When one He atom in amorphous phase of HfSiO<sub>4</sub> (at one cell's lowest site, centred 3.04 Å from the nearest atom of the undisturbed glass, closest contact He to O 3.04 Å) is calculated with r2SCAN on r2SCAN+rVV10 geometries (remark: not checked against measurements; a learned potential made the glass), the E<sub>sol</sub> (vs. free gas, < 0 if bound) is -0.01 eV.
When one Al atom on free-standing graphene with a trivacancy is calculated with rev-vdW-DF2 on r2SCAN+rVV10 geometries (remark: not checked against measurements; leaving the opening costs more), the penetration barrier through the sheet from the landing site is 0.18 eV.
We ran RPBE + dilute-defect thermodynamics with r2SCAN vibrations on a Cu self-interstitial in AlCu (space group C2/m) (in an open site, not as a dumbbell, lowest such form found, cell with β = 125°) (remark: not checked against measurements) and found that its base-10 logarithm of the equilibrium number of defects per lattice site at 400 °C in the stoichiometric compound is -3.4, its log10 of the equilibrium defect site fraction (per lattice site) at 400 °C, 0.2 at.% Al excess is -3.7 and its log10 of the equilibrium defect site fraction (per lattice site) at 400 °C, 0.2 at.% Cu excess is -3.1.
When the reactant complex of the gas-phase oxidative addition Mo(CO)5 + CH3OH → MoH(CH3O)(CO)5 (singlet) is calculated with PW6B95-D3(BJ)//ωB97X-D3(BJ) (remark: not checked against measurements), the enthalpy relative to the separated reactants at 298 K is -84.6 kJ mol⁻¹.
When single F adsorbate per surface cell on the Si-terminated (100) surface of fluorite CoSi<sub>2</sub> (113 Å² surface cell) is calculated with LAK + Boltzmann transport (remark: the same calculation in r2SCAN missed its lab check on pure metals; the bare face reconstructs in this cell), the non-specularity 1 − p of electron scattering (0 if specular) is 0.673, the excess resistivity × film thickness per surface, thick-film limit is 10.96 μΩ cm nm, the non-specular (diffuse) scattering cross section per defect is 3.9 Å² and the ρt (defective) − ρt (clean), scaled to an areal defect density of 1 nm⁻² is 0.64 μΩ cm nm.
When [Ni(NCS)(H<sub>2</sub>O)<sub>5</sub>]+ in aqueous media (octahedral, triplet, ligand bound by 1 N; ligand, in any protonation state: thiocyanate) is calculated with B3LYP-D4/C-PCM with no outer waters, the highest harmonic frequency is 3825 cm-1.
We ran r2SCAN on r2SCAN+rVV10 geometries on a surface N atom (bonded to 3 Ga, and to Hf of the adsorbate; level with the adsorbate-free surface's top heavy atom) beside the adsorbed product of the step Hf(NMe2)4 → Hf(NMe2)3* + NMe2* on bare, unpassivated (10-10) GaN (coverage 1.01 per nm²) (remark: the product may have lower forms) and found that its N Bader charge (ground state) is -1.63 e and its Bader charge on N in the core-hole state, including the charge of the hole is -1.35 e.
When a C atom (in a molecule with no bond to the surface; bonded to O and 2 C) of intact adsorbed acetone on amorphous SiO<sub>2</sub> surface at a coverage of 4.1 OH per nm² (coverage 0.69 per nm²) is calculated with r2SCAN ΔSCF on r2SCAN+rVV10 geometries (remark: not checked against measurements; one small patch, and a learned potential made the glass; the surface is metastable, as it has a lower form; at best metastable, as a reacted form is lower), the initial-state part of the C 1s shift (relative to C bonded to O and 2 C in gaseous acetone) is 1.47 eV.
We ran r2SCAN on a Zn atom (bonded to 4 O; 3.04 Å from the defect) at interstitial H (charge +1; as a hydroxyl; nearest metals In at 2.6 Å, In at 2.7 Å, Zn at 2.7 Å, Zn at 2.8 Å and Zn at 3.0 Å) in amorphous In-Ga-Zn-O (In:Ga:Zn = 2:1:2) (remark: not checked against measurements; a learned potential made the glass; without the cell's charged background, about 0.2 eV higher per unit of positive charge; with the core hole its sign may differ) and found that its initial-state Zn 1s core-level binding energy shift relative to the Zn average in the defect-free film is 0.14 eV and its defect-induced initial-state shift in the Zn 1s binding energy of the same atom is 0.04 eV.
We ran HSE06 on Fe at the Ga position paired with an interstitial H atom in monoclinic gallium oxide (charge +1, spin 5/2, on the Ga site with 6 O at a mean 2.00 Å, about Cs symmetry) and found that its total spin population on the Fe atoms is 4.29 electrons, its total spin population on the Ga atoms is 0.03 electrons, its total spin population on the H atoms is 0.00 electrons and its total spin population on the O atoms is 0.67 electrons.
When the reaction La(OCH3)* + F* + CH3OH(g) → La(OCH3)2* + HF(g) at a top La atom (originally bonded to 9 F) on LaF<sub>3</sub> (0001) surface (1.33 nm² cell) is calculated with RPBE//r2SCAN+rVV10 (remark: not checked against measurements), the reaction energy of the ligand's uptake is 0.76 eV.
We ran r2SCAN on an O atom (bonded to 2 In and 2 Ga; 3.72 Å from the defect) at interstitial H (charge +1; as a hydroxyl; nearest metals Ga at 2.4 Å, In at 2.6 Å, Ga at 2.9 Å, In at 3.0 Å and In at 3.2 Å) in a-In-Ga-O (cation ratio In:Ga = 1:1) (remark: not checked against measurements; a learned potential made the glass; without the cell's charged background, about 0.2 eV higher per unit of positive charge; with the core hole its sign may differ) and found that its initial-state O 1s core-level binding energy shift relative to the O average in the defect-free film is 1.13 eV and its defect-induced initial-state shift in the O 1s binding energy of the same atom is 0.14 eV.
When an O atom (bonded to 1 In and 2 Ga; 2.51 Å from the defect) at an O vacancy (charge 0; the missing O was bonded to 1 Ga and 2 Zn; nearest metals Ga at 1.5 Å, Zn at 1.6 Å, Zn at 1.7 Å, Zn at 3.2 Å and Ga at 3.3 Å) in amorphous In-Ga-Zn-O (In:Ga:Zn = 1:1:2) is calculated with r2SCAN (remark: such values missed their lab check; a learned potential made the glass), the C_Q (e²qQ/h) of ¹⁷O is 4.80 MHz and the asymmetry parameter of the nuclear quadrupole interaction is 0.68.
We ran LAK ΔSCF on r2SCAN geometries on the mean line of the regular O atoms 3 to 5.5 Å from the metal in the amorphous HfO2 in a stack of metal-insulator-metal stack (amorphous HfO<sub>2</sub>, TaN(001) electrodes, O excess of 4.8 atoms/nm²) (remark: one small model of the interface; the stack has a lower, rebuilt form; the oxide's binding energies are probably too high) and found that its O 1s binding energy relative to the Fermi level, calibrated to one measured line is 531.08 eV.
When V_O with added F near the a-HfO<sub>2</sub>/a-InGaZn<sub>4</sub>O<sub>7</sub> interface (2.7 Å into the amorphous InGaZn4O7 from interface 1) is calculated with HISS (remark: one site in one model; includes a wider rearrangement of the stack; a lower structure may be missing; not checked against measurements), the energy of reaction for passivation, atoms referenced to F<sub>2</sub> molecules, Fermi energy at midgap of a-InGaZn<sub>4</sub>O<sub>7</sub> (negative = exothermic) is -2.79 eV and the DFT reaction energy of HF passivation with 1/2 H<sub>2</sub> by-product, E<sub>F</sub> at mid-gap in amorphous InGaZn<sub>4</sub>O<sub>7</sub> (negative values exothermic) is 0.25 eV.
We ran r2SCAN on silicon (space group Fd-3m) (in shear on (001) along [100], other stresses relaxed) (remark: on a k-mesh that may miss the band edges) and found that its computed band gap at 17.5% shear strain is 0.00 eV and its computed band gap at 21% shear strain is 0.00 eV.
We ran RPBE//rev-vdW-DF2 on CHCHCHC adsorbed on Si-terminated ZrSi2(021) (axes c < a < b) (remark: the same calculation in rev-vdW-DF2 missed its lab check) and found that its formation energy relative to CH<sub>4</sub>(g) and H<sub>2</sub>(g) is 5.65 eV.
When Sc-doped wurtzite AlN with Sc on 50% of cation sites, filling adjacent (0001) planes one after another (stress-free, Al24Sc24N48 cell, uniform polarization reversal through the layered hexagonal structure) is calculated with HSE06 on r2SCAN+rVV10 geometries, the computed E<sub>g</sub> (at the transition state) is 4.0 eV.
When an O atom (neighbours Ga at 1.85 Å (which has 4 O), Ga at 1.93 Å (5 O), In at 2.09 Å (4 O)) in InGaZnO<sub>4</sub> (amorphous) (defect-free, quenched sample 7, 1 eV broadening, energy scale calibrated to ZnO's measured peak) is calculated with r2SCAN with a full core hole (remark: not checked against measurements; a learned potential made the glass), the O K-edge absorption cross section at the 1st of 2 peaks is 1.07 Mb and the O K-edge XAS peak cross-section (peak 2 of 2) is 0.39 Mb.
When a Cl atom (bonded to 3 Ir of the surface) of reacted WOCl4 (split into Cl3OW (on Ir) and Cl (on Ir)) on bare Ir(111) (coverage 0.98 per nm²) is calculated with RPBE ΔSCF on r2SCAN+rVV10 geometries (remark: not checked against measurements; other products may be lower), the Cl 2p3/2 binding energy plus the adsorbate-free surface's work function minus the 2p3/2 binding energy of Cl bonded to W in gaseous WOCl<sub>4</sub> is -1.75 eV.
We ran ωB97M-V//ωB97X-D3(BJ) on the gas-phase dissociation 4-ClC6H4NH2⁺ → C6H4Cl⁺ (SMILES Clc1cc[c]cc1) + NH2 (parent molecule: 4-chloroaniline) (remark: not checked against measurements) and found that its D(0 K) is 5.29 eV.
When dissolved W in TiSi2 (space group Fddd) (rich limits set by the pure elements or spontaneous vacancies, ignoring other compounds) is calculated with RPBE on r2SCAN geometries (remark: the same calculation in r2SCAN missed its lab check), the equilibrium activation energy for diffusion by the Ti vacancy mechanism, relative to its most stable site (Ti-rich limit) is 8.88 eV and the equilibrium activation energy for diffusion by the Ti vacancy mechanism, relative to its most stable site (Si-rich limit) is 7.33 eV.
When the reaction Al-N + H2O → Al-OH + H-N of one molecule with one Al-N bond in amorphous phase of Al<sub>3</sub>O<sub>3</sub>N (mean over 2 typical bonds) is calculated with r2SCAN+rVV10 (remark: barely checked against measurements; a learned potential made the glass; probably about 0.2 eV too low, to judge by coupled cluster on molecules; the search is unsure in glasses with a metal; many such bonds gave no path; the molecule may have easier ways to react; at some sites the attacked bond doesn't fully break; at some sites a higher saddle may lie on the way), the ΔE‡ (relative to the separated gas molecule and glass) is 1.66 eV.
When the aqueous half-reaction [CrCl2(H2O)4]⁺ + e⁻ ⇌ [CrCl2(H2O)3] + H2O is calculated with LC-ωPBE-D3(BJ)/SMD//B3LYP-D4 with no outer waters and a literature proton hydration energy (remark: the same calculation in ωB97M-V/SMD missed its lab check; the method's mean absolute error on like measurements is 0.44 V), the standard electrode potential vs SHE is 0.12 V.
When the aqueous cleavage of the In-O bond of In(OH)2(H2O)-OSi(OH)3 (a cluster model of a silicate of In) by acid hydrolysis with H3O⁺ (3 further explicit waters, etchant at 1 mol/L, hydrolysis) is calculated with r2SCAN-D4/SMD//B3LYP-D4 (remark: this method missed its lab check; the metal has fewer neighbors than in many solids, so may react far more easily than its film; the metal may hold too few waters; ωB97M-V's barriers on metals are below measured ones; forms with a further bridge, which can be much lower, were left out), the ΔG‡ at 25 °C (maximum rise in G from the reactants or any prior minimum) is 39.7 kJ mol⁻¹ and the per-bond log10 TST rate (rate in s⁻¹) for 1 M etchant at T = 25 °C is 5.8.
When an In atom (with a share of the trapped electrons; neighbours O at 2.04, 2.18, 2.19 and 2.50 Å; nearest metal Ga at 2.94 Å; 4.62 Å from the defect) at an O vacancy holding one H (charge -1; as H on metal; the missing O was bonded to 2 In and 2 Ga; nearest metals In at 2.0 Å, In at 2.3 Å, Ga at 2.3 Å, Ga at 2.3 Å and In at 2.9 Å) in amorphous In-Ga-Zn oxide (In:Ga:Zn = 3:2:1) is calculated with LAK on r2SCAN geometries (remark: such values missed their lab check, which had only other elements; a learned potential made the glass; it may ionize in a larger cell; metals trap two of the electrons, and in HSE06 such forms are almost never as stable as charge +1), the ¹¹⁵In NMR quadrupolar coupling parameter C_Q is 269 MHz and the asymmetry parameter of the nuclear quadrupole interaction is 0.35.
We ran r2SCAN + spin-orbit coupling on Ga<sub>2</sub>InAu<sub>2</sub> (space group P6<sub>3</sub>/mmc) (r2SCAN structure) and found that its ⟨v<sub>F</sub>⟩ is 10.3 ×10⁵ m/s.
We ran HSE06 on interstitial Li in monoclinic HfO2 (space group P21/c) (charge 0, spin 1/2, about C1 symmetry, nucleus: Hf with 7 O at 2.05 to 2.23 Å, 3.3 Å from the atom with the most spin) (remark: this charge is never the stable one) and found that its Voronoi spin population of the atom is 0.031 electrons, its integrated s spin density inside the atomic PAW sphere is 0.001 electrons and its integrated d spin density inside the atomic PAW sphere is 0.030 electrons.
We ran optB88-vdW//rev-vdW-DF2 on the reaction Cu(hfac)2* → Cu(hfac)* + hfac* on Al-terminated θ-CuAl2(001) precovered with 15.9 Al per nm² (1.83 nm² cell, hfac: hexafluoroacetylacetonate) (remark: the same calculation in rev-vdW-DF2 missed its lab check on clean surfaces' barriers) and found that its TS energy vs. gas-phase reactant is -4.94 eV.
We ran HSE06 on YPd2Al (space group P63/mmc) (r2SCAN structure) and found that its specific Sharvin conductance, (0001) plane is 0.505 ×10¹⁵ S/m², its specific Sharvin conductance, (10-10) plane is 0.713 ×10¹⁵ S/m², its specific Sharvin conductance, (11-20) plane is 0.689 ×10¹⁵ S/m² and its specific Sharvin conductance, (10-11) plane is 0.697 ×10¹⁵ S/m².
When an O vacancy in amorphous In-Zn oxide (In:Zn = 2:1) (168-atom sample no. 2, Fermi level at the conduction band minimum, against ½O2) is calculated with r2SCAN (remark: a learned potential made the glass; not checked against measurements; the neutral vacancy may ionise in a larger cell), the defect formation energy at the lowest-energy site, q = 0 is 2.57 eV.
We ran PBE0-D3(BJ) on the gas-phase reaction Pb(NMe2)2 → PbH(NMe2) + MeN=CH2 (remark: not checked against measurements) and found that its one-step activation enthalpy at 298 K is 125.0 kJ mol⁻¹ and its ΔS‡ (298 K, 1 bar), one step is 4 J/(mol K).